Computed values

monoclinic CuCdGaTe3 (space group Cm) was studied in PBEsol, where its Hill shear modulus equals 20.68 GPa, its E_Hill equals 54.52 GPa, its ν (Hill average) equals 0.318, its polycrystalline P-wave velocity equals 3.600 km s⁻¹, its polycrystalline transverse sound velocity equals 1.859 km s⁻¹ and its Debye temperature derived from elastic moduli equals 201.5 K.

rhombohedral Na3TaSSe3 (space group R3m) was studied in LDA (remark: doubtful), where its average electron effective mass equals 2.07 m_e.

orthorhombic Pd3Zn (space group Pmmm) was studied in vdW-DF-cx, where its mean Fermi speed equals 3.109 10⁵ m/s.

Within LDA, tetragonal Pb3In2O5Se (space group P4/mmm) is found to have an atomic volume of 16.4 Å³/atom.

Within PBEsol, MgBe2SeS2 (space group Cc) (-1.2% uniaxial strain along [001]) is found to have a calculated energy band gap of 2.57 eV.

ReCoB2 (space group Amm2) was studied in r2SCAN, where its formation energy per atom equals -0.21 eV/atom.

cubic beryllium peroxide (space group Pa-3) ((001) biaxial strain, ε = -1%) was studied in r2SCAN, where its strain-induced change in total energy equals 1.577 meV per atom and its average of the two in-plane principal stresses (tension taken as positive) equals -3.973 GPa.

Within PBEsol, tetragonal Fe2Pd5Pt (space group I4/mmm) is found to have a bulk modulus B of 210 GPa.

rhombohedral Hg2SeTe (space group R3m) ((11-20) biaxial strain, ε = +1.5%) was studied in HSE06, where its calculated energy band gap equals 0.00 eV.

Within r2SCAN, tetragonal NaIn3P2Se2 (space group P-4m2) is found to have a harmonic average of the effective mass of holes over crystal directions of 0.411 m_e.

rhombohedral zirconium(IV) selenide (space group R-3m) ((0001) biaxial strain, ε = +0.75%) was studied in LDA (remark: doubtful: the gap is so narrow that the bands may be crossed or inverted), where its calculated energy band gap equals 0.02 eV. In the lab, unstrained ZrSe2 (1T, P-3m1) shows a band gap of 1.1 eV.

Within r2SCAN, triclinic Li2InScSe3S (space group P1) is found to have an atomic volume of 25.5 Å³/atom.

tetragonal GaAl6Sb7 (space group I-4m2) was studied in PBEsol, where its polycrystalline transverse sound velocity equals 2.578 km s⁻¹ and its Debye temperature derived from elastic moduli equals 277.6 K.

rhombohedral CaSnSe2 (space group R-3m) was studied in GLLB-SC, where its harmonic average of the effective mass of holes over crystal directions equals 0.333 m_e.

trigonal MgHg2ZnTe4 (space group P3m1) was studied in r2SCAN, where its lowest optical phonon frequency at Γ (imaginary shown as negative) equals 17.84 cm^-1.

Within r2SCAN, tetragonal HfCuAl (space group P4/nmm) (in the unit cell of HfCuSn) is found to have an avg. NN distance r_NN of 2.683 Å and an average distance from the Al site to its 9 nearest neighbors of 2.774 Å.